First-principles data

Calculations on gaseous FeOBr2 (name: dibromooxoiron) with B2GP-PLYP-D3(BJ)//ωB97X-D3(BJ) (remark: not checked against measurements) yield an anion vertical detachment energy of 4.61 eV.

Calculations on gaseous (CF3)2C=CH2 (name: hexafluoroisobutene) with r²SCAN-D4//ωB97X-D3(BJ) (remark: not checked against measurements) yield an anion vertical detachment energy of 1.06 eV.

With ωB97M-V//ωB97X-D3(BJ), we obtain for gaseous RhCp(PH3) (name: (cyclopentadienyl)(phosphine)rhodium) (remark: not checked against measurements) an anion vertical detachment energy of 1.20 eV.

With ωB97M-V//ωB97X-D3(BJ), we obtain for gaseous 1-C4F8 (name: octafluoro-1-butene) (remark: not checked against measurements) an anion vertical detachment energy of 2.15 eV.

Calculations on gaseous AlH3(OH2) (name: aquatrihydridoaluminium) with B2GP-PLYP-D3(BJ)//ωB97X-D3(BJ) (remark: not checked against measurements; the ion is at best metastable) yield an anion vertical detachment energy (the anion is in loosely held pieces) of 1.39 eV.

Calculations on gaseous GeMe3Cl (name: chlorotrimethylgermane) with ωB97M-V//ωB97X-D3(BJ) (remark: not checked against measurements; the ion is at best metastable) yield an anion vertical detachment energy (the anion is in loosely held pieces) of 3.32 eV.

With r²SCAN-D4//ωB97X-D3(BJ), we obtain for gaseous Ti(OMe) (name: methoxotitanium) (remark: not checked against measurements) an anion vertical detachment energy of 0.60 eV.

With r²SCAN-D4//ωB97X-D3(BJ), we obtain for gaseous Zn(OH)(iPr-amd) (name: (N,N'-diisopropylacetamidinato)(hydroxo)zinc) (remark: not checked against measurements; the ion is at best metastable) an anion vertical detachment energy of 0.99 eV.

With r²SCAN-D4//ωB97X-D3(BJ), we obtain for gaseous PH(NH2) (name: amidohydridophosphorus) (remark: not checked against measurements) an anion vertical detachment energy of 0.85 eV.

With ωB97M-V//ωB97X-D3(BJ), we obtain for gaseous ZrI2 (name: zirconium diiodide) (remark: not checked against measurements; a ground state's spin is unsure; probably a little low, as the bonds to iodine come out too short) an anion vertical detachment energy of 1.74 eV.

Calculations on gaseous Ir(C5Me5)(CO)2 (name: dicarbonyl(pentamethylcyclopentadienyl)iridium) with ωB97M-V//ωB97X-D3(BJ) (remark: not checked against measurements; the ion is at best metastable) yield an anion vertical detachment energy of 0.90 eV.

With CCSD(T)//ωB97X-D3(BJ), we obtain for gaseous ZrH2Cl (name: chlorodihydridozirconium) (remark: not checked against measurements; a ground state's spin is unsure) an anion vertical detachment energy of 1.19 eV.

With ωB97M-V//ωB97X-D3(BJ), we obtain for gaseous S3 (name: trisulfur) (remark: not checked against measurements; spin-contaminated) an anion vertical detachment energy of 2.63 eV.

Calculations on gaseous CrO2F (name: fluorodioxochromium) with CCSD(T)//ωB97X-D3(BJ) (remark: not checked against measurements) yield an anion vertical detachment energy of 3.75 eV.

Calculations on gaseous MoOCl(NEt2) (name: chloro(diethylamido)oxomolybdenum) with ωB97M-V//ωB97X-D3(BJ) (remark: not checked against measurements) yield an anion vertical detachment energy of 1.49 eV.

With B2GP-PLYP-D3(BJ)//ωB97X-D3(BJ), we obtain for gaseous LaBr (name: lanthanum monobromide) (remark: not checked against measurements; spin-contaminated) an anion vertical detachment energy of 0.96 eV.

Calculations on gaseous BCl2(NHMe) (name: dichloro(methylamino)borane) with PBE0-D3(BJ)//ωB97X-D3(BJ) (remark: not checked against measurements; the ion is at best metastable) yield an anion vertical detachment energy of 0.77 eV.

Calculations on gaseous MoCl(NCMe) (name: (acetonitrile)chloromolybdenum) with PBE0-D3(BJ)//ωB97X-D3(BJ) (remark: not checked against measurements) yield an anion vertical detachment energy of 1.70 eV.

With B2GP-PLYP-D3(BJ)//ωB97X-D3(BJ), we obtain for gaseous BH(AsH3) (name: (arsine)hydridoboron) (remark: not checked against measurements) an anion vertical detachment energy (the anion is rearranged) of 0.70 eV.

Calculations on gaseous Me2SO2 (name: dimethyl sulfone) with B2GP-PLYP-D3(BJ)//ωB97X-D3(BJ) (remark: not checked against measurements; the ion is at best metastable) yield an anion vertical detachment energy (the anion is in loosely held pieces) of 2.84 eV.

Calculations on gaseous CoCp(CO)(N2) (name: carbonyl(cyclopentadienyl)(dinitrogen)cobalt) with ωB97M-V//ωB97X-D3(BJ) (remark: not checked against measurements; the double hybrid and the other functionals disagree; spin-contaminated; the ion is at best metastable) yield an anion vertical detachment energy of 1.00 eV.

With CCSD(T)//ωB97X-D3(BJ), we obtain for gaseous TiF2Cl2 (name: dichlorodifluorotitanium) (remark: not checked against measurements; a large triples correction) an anion vertical detachment energy of 3.08 eV.

Calculations on gaseous GeMe3I (name: iodotrimethylgermane) with PBE0-D3(BJ)//ωB97X-D3(BJ) (remark: not checked against measurements; probably a little low, as the bonds to iodine come out too short) yield an anion vertical detachment energy (the anion is in loosely held pieces) of 3.02 eV.

Calculations on gaseous pyrazine with CCSD(T)//ωB97X-D3(BJ) (remark: not checked against measurements; more diffuse functions might bind the anion more; the ion is at best metastable) yield an anion vertical detachment energy of 0.03 eV.